indium aluminum phosphide (In2AlP3) in Cmc21, (110) facet, 8.0 Å thick layer | LDA | electron affinity χ: 4.0 eV